DFT results

cubic NiSi2 (Fm-3m, No. 225), suspended (111)-oriented film, 1.24 nm in thickness,, atomic layers: 12, termination: Si on Ni (both surfaces), as-cut outer layer spacing: 0.78 Å
functional: PBEsol on rescaled r2SCAN geometries
remark: this method missed its lab check on elements' work functions
work function Φ: 4.58 eV

orthorhombic ZrSi2(1 1 1) (Cmcm, No. 63), outer planes as cut: Zr/Si/Si2/Si at depths of 0.0/0.1/0.9/1.7 Å, axes: 3.7 × 14.8 × 3.7 Å
functional: optB88-vdW//rev-vdW-DF2
remark: not checked against measurements
E_surf: 1.74 J/m^2

the gas-phase reaction cyclo[C(C(CH2)(CH3))CHCHC(CH3)CHCH] → cyclo[C(C(CH2)(CH3))CHCHC(CH2)CHCH] + H
functional: PBE0-D3(BJ)
remark: not checked against measurements
reaction enthalpy ΔrH at T = 298 K: 355.3 kJ/mol
entropy change of the reaction at 298 K and 1 bar: 102 J/(mol K)

substitutional Ga at the Co site 0.2 Å below the Al/Co-terminated CoAl(110) surface
functional: rev-vdW-DF2
remark: this method missed its lab check on pure metals
substitutional formation energy E_f (μ_Ga from gaseous GaH3 minus 3/2 H2, μ_Co from ferromagnetic solid Co): -1.70 eV
segregation energy relative to the equivalent site 4.1 Å below the surface (negative if this site is favored): -2.29 eV

Al-terminated C15 Al2Ca(111) with a flat, clean surface, surface termination: first layer 1.73 Å above second layer ((Ca)), primitive in-plane cell
functional: PBEsol + Boltzmann transport
remark: the same calculation in r2SCAN missed its lab check on pure metals
surface diffuseness 1 − p (0 = fully specular): 0.482
Δρ·d per surface, thick-film limit: 8.40 μΩ cm nm
fraction of drift momentum lost in electron scattering, 1 - p, before relaxation (0 if specular): 0.487
resistivity increase due to surface scattering times film thickness, per surface, for thick films with specularity set to zero: 17.43 μΩ cm nm

In-Zn-O in the amorphous phase (In:Zn at. ratio 1:3), Zn atom (with a share of the trapped electrons; neighbours O at 1.92, 1.99 and 2.13 Å; nearest metal Zn at 2.39 Å; 1.83 Å from the defect) at an O vacancy holding one H (charge -1; as H on metal; the missing O was bonded to 1 In and 3 Zn; nearest metals Zn at 1.5 Å, Zn at 1.7 Å, Zn at 1.8 Å, Zn at 2.6 Å and Zn at 2.9 Å)
functional: HSE06 on r2SCAN geometries
remark: such values missed their lab check; a learned potential made the glass; metals trap two of the electrons, and in HSE06 such forms are almost never as stable as charge +1
nuclear quadrupole coupling constant C_Q of ⁶⁷Zn: 25.1 MHz
EFG asymmetry parameter η: 0.67

CH2CHCHCO(ads) → CH2CHCH(ads) + CO(ads) on Ir(211)
functional: harmonic transition-state theory on optB88-vdW//rev-vdW-DF2
remark: the same calculation in rev-vdW-DF2 missed its lab check on barriers; the saddle is mainly another motion than the bond's breaking
base-10 logarithm of the forward reaction rate constant in s⁻¹ at 200 °C: 9.2
base-10 logarithm of the forward reaction rate constant in s⁻¹ at 300 °C: 9.7
base-10 logarithm of the forward reaction rate constant in s⁻¹ at 400 °C: 10.1
300 °C reverse rate constant per site at unit coverages, log10(k/s⁻¹): -0.4
log10 of the reaction probability per gas-surface collision at 300 °C: 0.0

cubic In2O3, point defect Mg(In), charge 0, spin 1/2, on the In site with 6 O at a mean 2.19 Å, about C2 symmetry, nucleus: In with 6 O at 2.17 to 2.23 Å, 4.74 Å from the atom with the most spin, mean of 2 alike
functional: r2SCAN on HSE06 geometries
remark: a lower, rearranged state exists; the isotropic part lacks core polarization
A_iso(¹¹⁵In): -11.1 MHz
b(¹¹⁵In) (A∥ = a + 2b): 0.33 MHz

clean (0001) surface of Co, reaction aniline → NHPh* + H* (dissociative adsorption), 0.84 nm² surface cell
functional: rev-vdW-DF2//r2SCAN+rVV10
remark: not checked against measurements
E_ads of the unreacted molecule (negative = bound): -1.82 eV
reaction energy ΔE, separated reactants → product: -1.42 eV
reaction energy ΔE, separated reactants → product, at the most favorable site found: -1.83 eV

monoclinic ZrO2 (P21/c), Pd on Zr's site, charge -2
functional: r²SCAN
remark: such values missed their lab check
initial-state O 1s core-level binding energy shift relative to the pristine crystal, averaged over 3 atoms at 2.0 Å from the defect center (lower value of 2 inequivalent site types at that distance): -0.15 eV
initial-state O 1s core-level shift (CLS, binding-energy scale) from pristine bulk for one atom in the shell 2.0 Å from the defect center, higher in value of the shell's 2 site classes: 0.08 eV
initial-state O 1s BE shift vs. pristine bulk (one atom at 3.0 Å from the defect center, lower-valued of 2 distinct environments there): -0.87 eV
initial-state O 1s core-level shift (CLS, binding-energy scale) from pristine bulk for one atom in the shell 3.0 Å from the defect center, higher in value of the shell's 2 site classes: -0.79 eV
initial-state O 1s BE shift vs. pristine bulk (one atom at 3.1 Å from the defect center, lower-valued of 2 distinct environments there): -1.00 eV
initial-state O 1s core-level shift (CLS, binding-energy scale) from pristine bulk for one atom in the shell 3.1 Å from the defect center, higher in value of the shell's 2 site classes: -0.26 eV

amorphous SiO2 with 4.1 OH per 100 Å² of surface, reaction [C4H12NSi]* + Ru(C6H6)(chd) → [C4H12NSi]Ru(C6H6)* + chd (Ru(C6H6)(chd) = (benzene)(1,3-cyclohexadiene)ruthenium) at a full inhibitor layer of bis(dimethylamino)dimethylsilane (bound by SiMe2(NMe2)2 + H* → SiC4H12N* + C2H7N; 2.1 per nm²), less one molecule per cell,, 10 Pa gas pressure, 1.45 nm² cell
functional: transition-state theory on r2SCAN+rVV10
remark: not checked against measurements; a spectator ligand has slipped on or left its metal; an unconfirmed saddle; one patch of a glass that a learned potential made; the reference layer relaxed to a lower form; the slab has a lower form; with estimated vibrations
log10 of the frequency factor for reaction of the adsorbed molecule in s⁻¹ at 250 °C: 12.5
log k (base 10, k in s⁻¹) for the surface reaction from the adsorbed state at 250 °C: -12.4

Si–C scission (cluster: Si(OSiH3)3-CH3, model for: low-k OSG, etchant: H3PO4, solvent: water), 3 additional explicit waters, etchant concentration 1 mol/L, associative mechanism, alternative to the lowest-energy path located
functional: PBE0-D3(BJ)/SMD//B3LYP-D4
remark: this method missed its lab check
Gibbs free energy barrier at 25 °C (largest rise from the reactants or any preceding minimum): 190.1 kJ/mol

Σ11 (113)[1-10] symmetric tilt grain boundary in rock-salt TaC
functional: r²SCAN
remark: not checked against measurements
work of separation, W_sep: 4.02 J/m^2

second intermediate in the aqueous cleavage of the Si-O bond of Si(OH)F2-OSiH3 (a cluster model of SiO2) by HF with H3PO4, 3 further explicit waters, etchant at 1 mol/L, its parts already together, associative path; at this point: adduct
functional: ωB97M-V/SMD//B3LYP-D4
WBI(Si–O_leaving): 0.41
central Si atomic charge (IAO): 2.03 e
IAO atomic charge on the departing O atom: -0.86 e

an SnS-type monolayer of SnSe, at +4% biaxial strain, uniform polarization reversal at fixed lattice
functional: r²SCAN
remark: not checked against measurements
polarisation switching barrier: 179.17 meV per 4-atom cell

Mo(110), with half a layer of O in threefold hollows (2×1), surface Mo atom (bonded to 2 O and 10 Mo, and to S of the adsorbate; 1.1 Å below the adsorbate-free surface's top heavy atom) beside reacted HexSH (split into C6H13S (on Mo) and H (on Mo)), coverage 0.89 per nm²
functional: r2SCAN on r2SCAN+rVV10 geometries
remark: other products may be lower
Q_Bader of Mo (ground state): 0.74 e
final-state Bader charge of Mo, including the core-hole charge: 0.27 e